compound	symmetry	theory	remark	average high-frequency dielectric constant	orientationally averaged refractive index in the long-wavelength limit
Y2ScAlN4	Cm	PBEsol	doubtful	9.251	3.042